Computed values

We ran ωB97M-V/C-PCM//B3LYP-D4 on HF-mediated In–Sb bond scission in the InSb model cluster InCl₂(H₂O)-SbH₂ in water (3 additional explicit water molecules, 1 M etchant, pathway in which the metal first binds the incoming group) (remark: this method missed its lab check; the metal has fewer neighbors than in many solids, so may react far more easily than its film; the metal may hold too few waters; ωB97M-V's barriers on metals are below measured ones) and found that its Gibbs free energy barrier at 25 °C (largest rise from the reactants or any preceding minimum) is 121.9 kJ mol⁻¹ and its log10 of the reaction rate per bond in 1/s from the Eyring equation at 25 °C with 1 M etchant is -8.6.